Computed values

According to DFT-r2SCAN, a Ga atom (bonded to 4 O at 1.81 to 1.93 Å) in amorphous InGaZnO4 of low density (4.75 g/cm³) (defect-free, quenched sample 1) (remark: such values missed their lab check; a learned potential made the glass) has a quadrupole coupling C_Q of ⁷¹Ga of 18.0 MHz and a field-gradient asymmetry η of 0.82.
According to LAK on r2SCAN geometries, a Ga atom (bonded to 4 O; 3.73 Å from the defect) at interstitial H (charge +1; as a hydroxyl; nearest metals Ga at 2.4 Å, In at 2.5 Å, Ga at 2.5 Å, Zn at 2.6 Å and Ga at 2.9 Å) in amorphous multicomponent oxide with In, Ga and Zn cations in a mole ratio of 2:2:1 (remark: such values missed their lab check; a learned potential made the glass) has a quadrupole coupling C_Q of ⁷¹Ga of 17.9 MHz.
At the LAK on r2SCAN geometries level, a Ga atom (bonded to 5 O; to 4 O without the defect; 3.64 Å from the defect) at an O vacancy holding one H (charge +1; as H on metal; the missing O was bonded to 1 In, 2 Ga and 1 Zn; nearest metals Ga at 2.0 Å, Ga at 2.2 Å, Zn at 2.2 Å, In at 2.6 Å and Ga at 2.9 Å) in amorphous In-Ga-Zn oxide (In:Ga:Zn = 2:3:1) (remark: such values missed their lab check; a learned potential made the glass; includes a lasting rearrangement of the glass) shows a quadrupole coupling C_Q of ⁷¹Ga of 18.0 MHz.
According to DFT-r2SCAN, a Ga atom (bonded to 5 O; 3.81 Å from the defect) at an O vacancy holding one H (charge +1; as H on metal; the missing O was bonded to 2 In and 1 Ga; nearest metals Ga at 1.9 Å, In at 2.0 Å, In at 2.1 Å, Ga at 3.4 Å and In at 3.6 Å) in amorphous In-Ga oxide (In:Ga = 2:1) (remark: such values missed their lab check; a learned potential made the glass) has a quadrupole coupling C_Q of ⁷¹Ga of 18.4 MHz and a field-gradient asymmetry η of 0.35.
At the HSE06 on r2SCAN geometries level, a Ga atom (bonded to 5 O; to 6 O without the defect; 2.59 Å from the defect) at interstitial H (charge -1; as H on metal; nearest metals Ga at 1.6 Å, Ga at 1.7 Å, Ga at 2.5 Å, Ga at 2.6 Å and Ga at 3.2 Å) in non-crystalline Ga2O3 (remark: such values missed their lab check; a learned potential made the glass; usually not the lowest form at this charge) shows a quadrupole coupling C_Q of ⁷¹Ga of 16.7 MHz.
At the r2SCAN with semicore states level, a Ga atom (bonded to 4 O at 1.79 to 1.90 Å) in amorphous multicomponent oxide with In, Ga and Zn cations in a mole ratio of 2:1:1 (non-defective cell, melt-quench realization 7) (remark: such values missed their lab check; a learned potential made the glass) shows a quadrupole coupling C_Q of ⁷¹Ga of -17.5 MHz.
According to DFT-r2SCAN, a Ga atom (with a share of the trapped electrons; neighbours O at 1.89, 1.92 and 1.94 Å; nearest metal Zn at 2.38 Å; 3.25 Å from the defect) at interstitial H (charge -1; as a hydroxyl; nearest metals Zn at 2.4 Å, Zn at 2.5 Å, Ga at 2.5 Å, Zn at 2.8 Å and In at 3.1 Å) in amorphous multicomponent oxide with In, Ga and Zn cations in a mole ratio of 1:3:2 (remark: such values missed their lab check; a learned potential made the glass; metals trap two of the electrons, and in HSE06 such forms are almost never as stable as charge +1; includes a lasting rearrangement of the glass) has a quadrupole coupling C_Q of ⁷¹Ga of -30.9 MHz and a field-gradient asymmetry η of 0.16.
At the HSE06 on r2SCAN geometries level, a Ga atom (bonded to 5 O at 1.88 to 1.93 Å) in amorphous In-Ga-O with In:Ga = 1:5 (non-defective cell, melt-quench realization 1) (remark: such values missed their lab check; a learned potential made the glass) shows a quadrupole coupling C_Q of ⁷¹Ga of -12.7 MHz.
According to HSE06 on r2SCAN geometries, a Ga atom (bonded to 4 O; 2.69 Å from the defect) at an O vacancy holding one H (charge +1; as H on metal; the missing O was bonded to 1 In and 2 Ga; nearest metals Ga at 1.8 Å, In at 2.3 Å, Ga at 2.7 Å, In at 3.6 Å and In at 3.6 Å) in amorphous multicomponent oxide with In, Ga and Zn cations in a mole ratio of 4:1:1 (remark: such values missed their lab check; a learned potential made the glass) has a quadrupole coupling C_Q of ⁷¹Ga of 31.3 MHz.
According to LAK on r2SCAN geometries, a Ga atom (bonded to 4 O at 1.81 to 1.88 Å) in amorphous multicomponent oxide with In, Ga and Zn cations in a mole ratio of 5:1:6 (non-defective cell, melt-quench realization 2) (remark: such values missed their lab check; a learned potential made the glass) has a quadrupole coupling C_Q of ⁷¹Ga of -23.0 MHz.
According to DFT-r2SCAN, a Ga atom (bonded to 5 O; to 6 O without the defect; 3.71 Å from the defect) at an O vacancy (charge 0; the missing O was bonded to 1 In and 2 Ga; nearest metals Ga at 1.4 Å, Ga at 2.0 Å, In at 2.1 Å, Ga at 3.4 Å and Ga at 3.4 Å) in amorphous In-Ga-O with In:Ga = 1:2 (remark: such values missed their lab check; a learned potential made the glass; the sign means little, as η is near 1) has a quadrupole coupling C_Q of ⁷¹Ga of 15.8 MHz and a field-gradient asymmetry η of 0.90.
At the LAK on r2SCAN geometries level, a Ga atom (bonded to 4 O; 3.33 Å from the defect) at an O vacancy holding one H (charge -1; as H on metal; the missing O was bonded to 2 Ga and 1 Zn; nearest metals Ga at 1.4 Å, Zn at 1.5 Å, Ga at 2.1 Å, Zn at 3.1 Å and Ga at 3.3 Å) in amorphous Ga-Zn-O with Ga:Zn = 2:1 (remark: such values missed their lab check; a learned potential made the glass; metals trap two of the electrons, and in HSE06 such forms are almost never as stable as charge +1; the sign means little, as η is near 1) shows a quadrupole coupling C_Q of ⁷¹Ga of -13.6 MHz.